Within r2SCAN, Ga3ZnPd4Sr2 in #115 is found to have an interband ε2 at 0.5 eV of 90, an interband ε2 at 0.75 eV of 47, an interband ε2 at 1 eV of 36, an interband ε2 at 1.25 eV of 22, an interband ε2 at 1.5 eV of 19 and an interband ε2 at 2 eV of 10.

TlAg2CdCl8 in P2/m was studied in HSE06, where its calculated minimum vertical gap between the valence and conduction bands equals 0.60 eV and its calculated Eg^SOC equals 0.60 eV.

Within r2SCAN, NiCo4S8 in F-43m is found to have a density of states at the Fermi level of 0.43 per eV per atom.

Au5Sr6 in #71 was studied in r2SCAN, where its σ_abs/V for a small spherical nanoparticle in water at λ = 400–700 nm equals 45 μm²/μm³ and its σ_abs/V for a small spherical nanoparticle in water at λ = 700–1350 nm equals 6.7 μm²/μm³.

In3Au3AgPd2 in #189 was studied in r2SCAN, where its intensity reflection coefficient at 450 nm equals 53 %, its intensity reflection coefficient at 550 nm equals 56 %, its intensity reflection coefficient at 633 nm equals 74 % and its intensity reflection coefficient at 650 nm equals 76 %.

Ca2MnV2O8·2H2O in #2 was studied in r²SCAN+U, where its DOS effective mass md* of the conduction band equals 5.4 mₑ, its effective DOS Nc (T = 300 K) equals 3.2e+20 per cm³, its energy separation to the next conduction band of the same spin equals 0.01 eV, its energy of the opposite-spin conduction band minimum above the CBM equals 0.08 eV, its mh equals 5.1 mₑ and its hole density-of-states effective mass equals 3.2 mₑ.

Sn-119 Mossbauer data on Sn2MgF6 in #14 was studied in r2SCAN, where its isomer shift at Sn nuclei (CaSnO3 or SnO2 standard) equals 3.36 mm/s, its Mössbauer quadrupole splitting of tin equals 1.97 mm/s, its tin electric field gradient (Vzz) equals -23.7 ×10²¹ V/m² and its asymmetry parameter η of the Sn EFG tensor equals 0.08.

Within r²SCAN+rVV10, AlAuSe2 in #11 is found to have a CIE 1976 lightness of 51, an a* (CIELAB colour) of 4, a b* of -3 and a C* (CIELAB color) of 5.

SrBa5S6 in #12 was studied in r²SCAN+rVV10 shifted to the HSE06 gap, where its photon energy at which the direct absorption coefficient reaches 1 μm⁻¹ equals 3.30 eV, its calculated optical absorption onset relative to Eg equals 0.16 eV, its photon energy at which the direct absorption coefficient reaches 10 μm⁻¹ equals 3.60 eV, its absorption coefficient at 589 nm from direct transitions equals 0.00 per μm and its limiting efficiency of a 0.5-micrometre-thick solar cell based on the direct absorption spectrum equals 2.1 %.

Within r²SCAN+rVV10 shifted to the HSE06 gap, C4H12Cl4S2Zr in #9 is found to have a long-wavelength refractive index of 1.74, an electronic dielectric constant of 3.04, a refractive index at a wavelength of 589 nm of 1.78, a static electronic birefringence of 0.066, a birefringence value (Δn) at λ = 589 nm of 0.073 and an Abbe number (νd) of 29.

Within r2SCAN, CoFe7 in #229 is found to have a Co local moment of 1.93 μB.

CrCoTlSe3 in #11 was studied in r2SCAN, where its V/N equals 23.9 Å3/atom.